{"compound": "bismuth tin oxide (Bi2Sn2O7)", "space_group": "#9", "system": "(100) slab", "method": "r2SCAN meta-GGA", "remark": "may be polar", "E_surf [J/m²]": 1.1}
{"compound": "GeVO4", "space_group": "I41md", "system": "(310) surface", "method": "r²SCAN+U", "E_surf [J/m²]": 1.1}
{"compound": "barium gadolinium oxide (BaGd2O4)", "space_group": "#62", "system": "(302) slab", "method": "r2SCAN meta-GGA", "E_surf [J/m²]": 1.0}
{"compound": "Pt3InGa5 intermetallic", "space_group": "#44", "system": "(051) slab", "method": "r2SCAN meta-GGA", "E_surf [J/m²]": 1.0}
{"compound": "hafnium gallium nitride (Hf2Ga2N)", "space_group": "#194", "system": "(10-10) slab", "method": "r2SCAN meta-GGA", "E_surf [J/m²]": 1.3}
{"compound": "TaW7 intermetallic", "space_group": "#229", "system": "(321) slab", "method": "r2SCAN meta-GGA", "E_surf [J/m²]": 3.8}
{"compound": "Cu2Li4SbAsS8", "space_group": "#81", "system": "(112) slab", "method": "r2SCAN meta-GGA", "E_surf [J/m²]": 0.4}
{"compound": "AlZnMgLiS4", "space_group": "#82", "system": "(101) slab", "method": "r2SCAN meta-GGA", "E_surf [J/m²]": 0.7}
{"compound": "La5Sc intermetallic", "space_group": "#63", "system": "(041) slab", "method": "DFT-LDA", "E_surf [J/m²]": 1.0}
{"compound": "HfTi2N3", "space_group": "Immm", "system": "(001) surface", "method": "r2SCAN meta-GGA", "E_surf [J/m²]": 1.5}
{"compound": "Be2GeSiN4", "space_group": "#121", "system": "(103) slab", "method": "r2SCAN meta-GGA", "E_surf [J/m²]": 2.9}
{"compound": "WOTe7Cl5", "space_group": "#54", "system": "(010) slab", "method": "r²SCAN+rVV10", "remark": "perhaps lowered by a distortion", "E_surf [J/m²]": 0.3}
{"compound": "NiCu2SiTe4", "space_group": "#121", "system": "(001) slab", "method": "r2SCAN meta-GGA", "E_surf [J/m²]": 0.4}
{"compound": "Ca23HgSb8B8O24", "space_group": "#187", "system": "(10-13) slab", "method": "r2SCAN meta-GGA", "remark": "may be polar", "E_surf [J/m²]": 0.9}
{"compound": "iron gallium boride (Fe22GaB6)", "space_group": "#225", "system": "(110) slab", "method": "r2SCAN meta-GGA", "E_surf [J/m²]": 2.5}
{"compound": "cesium molybdenum selenide (CsMo3Se3)", "space_group": "#176", "system": "(12-30) slab", "method": "r²SCAN+rVV10", "E_surf [J/m²]": 0.4}